MACE-MPA-0 (machine-learned potential) gives rhombohedral BaPdAgZn [R3m, No. 160] a ΔH_f of -0.40 eV/atom.
PET-OMat-S (machine-learned potential) predicts that hexagonal NbRu4Mo [P-6m2, No. 187] has a ΔH_f of 0.00 eV/atom.
rVV10 gives orthorhombic AuC4N3 [Ima2, No. 46] a ΔH_f of 0.44 eV/atom.
LDA predicts that rhombohedral In3Al2P2As3 [R3m, No. 160] (remark: doubtful: it includes the strain energy of another functional's geometry) has a ΔH_f of -0.30 eV/atom.
AM05 predicts that tetragonal BaMg2CdGa [I4mm, No. 107] has a ΔH_f of -0.25 eV/atom.
optB86b-vdW gives tetragonal Ir2Ni4In2BC [I4/mmm, No. 139] (remark: doubtful: it includes the strain energy of another functional's geometry) a ΔH_f of -0.08 eV/atom.
TM gives monoclinic Cd3TeS2 [C2, No. 5] (remark: doubtful: it includes the strain energy of another functional's geometry) a ΔH_f of -0.46 eV/atom.
MS-PBEl gives tetragonal Pt4Cu [I4/m, No. 87] a ΔH_f of -0.08 eV/atom.
SCAN gives rhombohedral Rb2AuF [R-3m, No. 166] a ΔH_f of -1.56 eV/atom.
r²SCAN predicts that ScAlTe3 [P21/m] has a ΔH_f of -0.93 eV/atom.
BEEF-vdW gives rhombohedral AlLaPtAu [R3m, No. 160] a ΔH_f of -0.88 eV/atom.
MACE-MPA-0 (machine-learned potential) predicts that triclinic K2Sn2Se5S [P1, No. 1] has a ΔH_f of -0.66 eV/atom.
WC predicts that Hf2TaVC4 [Cmmm] (remark: doubtful: it includes the strain energy of another functional's geometry) has a ΔH_f of -0.73 eV/atom.
PET-OMat-S (machine-learned potential) predicts that tetragonal Sn4ZnTe5 [I4, No. 79] has a ΔH_f of -0.27 eV/atom.
LDA gives hexagonal YPdIn [P-62m, No. 189] a ΔH_f of -0.90 eV/atom.
PET-OMat-S+D3(BJ) (machine-learned potential) predicts that TiVBr6 [P-31m] has a ΔH_f of -1.34 eV/atom.
optB88-vdW gives Y2ZnAl3 [P3m1] (remark: doubtful: it includes the strain energy of another functional's geometry) a ΔH_f of -0.56 eV/atom.
HSE06 predicts that orthorhombic GaScInN3 [Imm2, No. 44] has a ΔH_f of -0.60 eV/atom.
HSE06 predicts that half-Heusler GdPdSb has a ΔH_f of -1.32 eV/atom.
r²SCAN-L gives orthorhombic TiNb [Cmmm, No. 65] a ΔH_f of 0.09 eV/atom.
MS2 predicts that tetragonal CuInSiTe4 [I-4, No. 82] (remark: doubtful: it includes the strain energy of another functional's geometry) has a ΔH_f of -0.14 eV/atom.
r²SCAN+rVV10 predicts that rhombohedral CaY2GeO6 [R-3, No. 148] has a ΔH_f of -3.17 eV/atom.
GGA-PBEsol gives orthorhombic Cs2Rb2Br3I [Cmmm, No. 65] a ΔH_f of -1.82 eV/atom.
r²SCAN predicts that trigonal Ge3C [P3m1, No. 156] has a ΔH_f of 0.57 eV/atom.
HSE06 gives monoclinic Li2LaBiTe4 [P2/m, No. 10] a ΔH_f of -1.07 eV/atom.
PET-OMAD-S (machine-learned potential) gives rhombohedral GaSb [R-3m, No. 166] a ΔH_f of -0.05 eV/atom. In experiments on GaSb (ZnS type, F-43m), the formation enthalpy is -41.7 kJ/mol (298 K).
GGA-PBEsol gives tetragonal AgGaSiSe4 [I-4, No. 82] a ΔH_f of -0.42 eV/atom.
r²SCAN gives tetragonal NiCo2Ga3 [P4/mmm, No. 123] a ΔH_f of -0.23 eV/atom.
rMS-RPBEl gives trigonal InAl3N2As2 [P3m1, No. 156] a ΔH_f of -0.30 eV/atom.
N12 gives monoclinic Lu2Ga2P2SbAs [P2, No. 3] a ΔH_f of -0.42 eV/atom.
LDA gives tetragonal ordered Hf0.5Zr0.5Au4 [P4/m, No. 83] (remark: doubtful: it includes the strain energy of another functional's geometry) a ΔH_f of -0.46 eV/atom.
GGA-PBEsol gives hexagonal ordered Ta0.5Nb0.5C [P-6m2, No. 187] a ΔH_f of -0.45 eV/atom.